aqueous cleavage of the Si-O bond of Si-OH at a corner of the cage Si4O6, whose other corners bear H (a cluster model of SiO2) by H3PO4, 1 M etchant, 3 more waters treated explicitly, associative channel; LC-ωPBE-D3(BJ)/SMD//B3LYP-D4 (remark: this method missed its lab check); Gibbs energy barrier at 25 °C (largest rise from the reactants or any minimum reached first) 53.5 kJ/mol; log10 of the Eyring rate per bond in s⁻¹ (25 °C, 1 mol/L of etchant) 3.4
La2Ni2In (#127), r2SCAN-relaxed structure; LAK + Boltzmann transport with a constant mean free path (remark: not checked against measurements); transverse orbital magnetoresistance Δρ/ρ (averaged over three axes, with field times mean free path at 100 T nm) 3.2 %; transverse orbital magnetoresistance Δρ/ρ (averaged over three axes, with field times mean free path at 1000 T nm) 64 %; longitudinal orbital magnetoresistance Δρ/ρ (averaged over three axes, with field times mean free path at 100 T nm) 1.7 %; longitudinal orbital magnetoresistance Δρ/ρ (averaged over three axes, with field times mean free path at 1000 T nm) 24 %
gas-phase dissociative ionization e⁻ + MoCl5(SMe2) → MoCl4(SMe2)⁺ + Cl + 2 e⁻; r²SCAN-D4//ωB97X-D3(BJ) (remark: not checked against measurements); thermochemical threshold energy at 0 K 9.92 eV
wurtzite Al0.75Sc0.25N(0001) film sandwiched between N-terminated TaN(111) electrodes under short-circuit conditions, thickness 8 cation layers, zigzag-chain ordering of the minority cation, B1-TaN strained to the film's in-plane lattice, single domain, abrupt interfaces, P pointing from the first layer to the last; r²SCAN+rVV10 (remark: not checked against measurements; an electrode reconstructed); mean cation Bader charge in cation plane 1 2.27 e; mean cation Bader charge in cation plane 2 2.26 e; mean cation Bader charge in cation plane 3 2.26 e; mean cation Bader charge in cation plane 4 2.26 e; mean cation Bader charge in cation plane 5 2.26 e; mean cation Bader charge in cation plane 6 2.26 e
second transition state in the aqueous cleavage of the Si-H bond of Si(AsH2)(SiH3)(OH)-H (a cluster model of silicon with arsenic) by HF2⁻, 3 further explicit waters, etchant at 1 mol/L, associative path; at this point: Si-H breaks and H transfer; B3LYP-D4/C-PCM; Si-H distance (bond to the leaving group) 1.811 Å; magnitude of the imaginary frequency 316 cm-1
Ru(0001), with a quarter layer of O in hcp hollows (2×2), surface O atom (bonded to 3 Ru, and to Mo of the adsorbate; 0.2 Å above the adsorbate-free surface's top heavy atom) beside reacted Mo(C6H6)2 (split into C6H6Mo (on O and Ru) and C6H6 (with no bond to the surface)), coverage 0.99 per nm²; r²SCAN on r²SCAN+rVV10 geometries (remark: other products may be lower); Bader charge of O (ground state) -0.99 e; Bader charge of O (with the core hole, counting its charge) -0.72 e
monoclinic (P21/c) ZrO2 with Ce on 12.5% of cation sites, the dopants filling adjacent cation planes in turn, normal to the polar phase's b axis, relaxed lattice, Zr28Ce4O64 simulation cell; PBEsol (remark: not checked against measurements); energy relative to the polar Pca21 phase -24.6 meV per formula unit
elementary step CH3O* → CH3* + O* on the RhAl(110) surface; non-spin-polarized r²SCAN+rVV10//rev-vdW-DF2 in VASP (remark: the same calculation in rev-vdW-DF2 missed its lab check; these minima needn't be the lowest); forward barrier from the local minimum just before the transition state 1.306 eV; reverse barrier from the local minimum just after the transition state 1.420 eV
a stack of Al2O3 on As-terminated GaAs(001), interface 2, the lower As-terminated (001) face of GaAs against Al2O3; TASK (remark: one small model of the interface; the same calculation in HSE06 missed its lab check); valence band offset (VBM of GaAs less that of amorphous Al2O3) 3.35 eV; conduction band offset (CBM of amorphous Al2O3 less that of GaAs) 1.20 eV
beta-Si3N4 (0001) with 6.0 OH and 6.0 NH groups per nm², reaction O-H* + Hf(NEtMe)4 → O-Hf(NEtMe)3* + HNEtMe (Hf(NEtMe)4 = tetrakis(ethylmethylamido)hafnium), supercell area of 1.50 nm²; optB88-vdW//r²SCAN+rVV10 (remark: not checked against measurements; the slab has a lower form); reaction energy (from the separated reactants to the adsorbed products) -1.96 eV; reaction energy (from the separated reactants to the separated products) -1.75 eV; desorption energy of the gaseous product 0.21 eV
dissociation of adsorbed CH3 into adsorbed CH2 and H on Pt(111); harmonic transition-state theory on rev-vdW-DF2 (remark: this method missed its lab check on barriers); log10 of the forward rate constant in s⁻¹ (200 °C) 5.6; log10 of the forward rate constant in s⁻¹ (300 °C) 6.7; log10 of the forward rate constant in s⁻¹ (400 °C) 7.5; log10 of the backward rate constant in s⁻¹ (300 °C, per site at unit coverages) 7.4
CH3CH2CH3 adsorbate on Al3Ta(110), Al-terminated; detailed balance with unit sticking on rev-vdW-DF2 (remark: this method missed its lab check on binding energies); log10 of the desorption rate constant in s⁻¹ (200 °C) 12.3; log10 of the desorption rate constant in s⁻¹ (300 °C) 12.6; log10 of the desorption rate constant in s⁻¹ (400 °C) 12.8
bare Mo(110), reaction Mo(NMe2)4 → C8H23MoN4* + H* (by C-H scission; Mo(NMe2)4 = tetrakis(dimethylamido)molybdenum) at a full inhibitor layer of butanethiol (bound by BuSH → C4H9S* + ½ H2; 5.9 per nm²), 1.54 nm² cell, gas at 10 Pa; transition-state theory on optB88-vdW//r²SCAN+rVV10 (remark: not checked against measurements; a structure isn't fully relaxed; from a constrained structure, not a true saddle; its electronic state is in doubt; the final products' energy is unknown; the inhibitors move aside, over an unknown barrier; with estimated vibrations); log10 of the net rate per site in s⁻¹, ignoring competing reactions (150 °C) -82.5; log10 of the net rate per site in s⁻¹, ignoring competing reactions (250 °C) -67.8; log10 of the net rate per site in s⁻¹, ignoring competing reactions (350 °C) -57.7
model 2 of the GeO2/Ge(001) interface, Ge atom (bonded to 1 O at 1.83 Å and 3 Ge at 2.46 to 2.64 Å; 2.6 Å from the defect's centre; 0.5 Å into the Ge from the interface) at a Ge dangling bond (backed by two O and one Ge) (charge -1; 1.5 Å into the amorphous GeO2 from the interface) in a stack; PBEsol ΔSCF on HSE06 geometries (remark: atoms' shifts narrowly missed their lab check; one small model of the interface); core-level Ge 2p binding-energy shift (relative to the mean line inside the Ge without the defect) -0.36 eV; initial-state part of the Ge 2p shift (relative to the mean line inside the Ge without the defect) -0.69 eV; final-state (screening) part of the Ge 2p shift (relative to the mean line inside the Ge without the defect) 0.33 eV
bare (100) face of TiN, reaction [C2H5O]* + Ru(dmbd)(CO)3 → [C2H5O]Ru(dmbd)(CO)2* + CO (Ru(dmbd)(CO)3 = tricarbonyl(2,3-dimethylbutadiene)ruthenium) at a full inhibitor layer of ethanol (bound by EtOH → C2H5O* + ½ H2; 6.7 per nm²), supercell area of 1.78 nm²; r²SCAN+rVV10 (remark: not checked against measurements; from a constrained structure, not a true saddle); transition-state energy (relative to the separated reactants) 4.90 eV; activation barrier (from the adsorbed state) 5.34 eV
acid ionization of [Au(H2O)4]³⁺ in water to H⁺ and the conjugate base [Au(OH)(H2O)3]²⁺; ωB97M-V/SMD//B3LYP-D4 with no outer waters and a literature proton hydration energy (remark: this method missed its lab check; the method's mean absolute error on like measurements is 4.1 log units); pKa at 25 °C -19.7; standard Gibbs energy of reaction at 25 °C -112.4 kJ/mol
titanium tin carbide MAX phase (#194); HSE06 (remark: not checked against measurements); Fermi surface area summed over both spins 23.3 Å⁻²; mean Fermi velocity 6.93 ×10⁵ m/s; density of states at the Fermi level 0.334 states/(eV atom)
Al8Mo3 (C2/m); RPBE + Boltzmann transport (remark: the same calculation in r2SCAN missed its lab check; it has a gap in HSE06, so may be no metal); electron mean free path at 295 K, as ρλ over the phonon-limited resistivity (xx, along a) 18.3 nm; electron mean free path at 295 K, as ρλ over the phonon-limited resistivity (yy, along b) 16.7 nm; electron mean free path at 295 K, as ρλ over the phonon-limited resistivity (zz) 21.1 nm; current-weighted electron mean free path at 295 K (xx, along a) 27.8 nm; current-weighted electron mean free path at 295 K (yy, along b) 26.9 nm; current-weighted electron mean free path at 295 K (zz) 31.8 nm
1.5 HF/nm² adsorbed on fluorinated α-Al2O3(0001) with an initial bridging-F coverage of 15.3 nm⁻², removal of one surface atom as AlF3(g), cell area 1.37 nm²; HSE06//r²SCAN+rVV10 (remark: not checked against measurements; a rebuilt layer, which a real surface needn't reach; an upper bound); removal energy (at the easiest site found, with any ligands taken from the surface) 2.55 eV
wurtzite GaN (P63mc), As on N's site, charge +1, spin 1/2, about C1 symmetry, nucleus: Ga with 3 N at 1.90 to 1.91 Å and 1 As at 2.36 Å, 2.36 Å from the atom with the most spin; HSE06 (remark: the isotropic part lacks core polarization); principal ⁶⁹Ga hyperfine value (smallest in size) -38.0 MHz; principal ⁶⁹Ga hyperfine value (middle in size) -143 MHz; principal ⁶⁹Ga hyperfine value (largest in size) -144 MHz
Sb in place of one Ti atom in the top plane of the Ti(0001) surface; rev-vdW-DF2 (remark: magnetic, but relaxed without spin); height of Sb above the clean surface's top atoms 0.53 Å; displacement of Sb from the lattice site 0.53 Å; distance from Sb to the nearest Ti 2.96 Å; Bader charge of Sb -1.29 e; largest displacement of a host atom 0.10 Å
H2O* + F* -> HF* + OH* on Ir (111); RPBE//rev-vdW-DF2 (remark: the saddle is only one stage's, and another may be higher; DFT didn't follow the whole path; the top lies below the separated reactants or products); activation barrier from the separately adsorbed reactants 0.22 eV
hydroxylated (101) surface of α-cristobalite SiO2, 4.9 OH nm⁻², all single silanols, reaction O-SiH(NMe2)2* + O3 → O-SiH(NMe2)(NMeCH2-OOOH)* (oxidant's insertion; following O-H* + SiH(NMe2)3 → O-SiH(NMe2)2* + HNMe2; the grafted Si is bonded to one O of the surface), surface supercell of 1.63 nm²; ωB97M-V//r²SCAN+rVV10 (remark: not checked against measurements); reaction energy (from the separated reactants to the product) -2.61 eV; reaction energy (from the separated reactants to the product, at the best site found) -2.80 eV
step in which adsorbed Al(C2H5)3Cl and adsorbed RuCl3 react to give adsorbed Al(C2H5)2Cl and adsorbed Ru(C2H5)Cl3 on Al-terminated RuAl(100); harmonic transition-state theory on optB88-vdW//rev-vdW-DF2 (remark: the same calculation in rev-vdW-DF2 missed its lab check on barriers; close to its periodic image, so may depend on the cell's size; the barrier may be far too high, as the path may not begin at the reactant's lowest pose; only an estimate, as no saddle converged); log10 of the backward rate constant in s⁻¹ (300 °C, per site at unit coverages) -3.7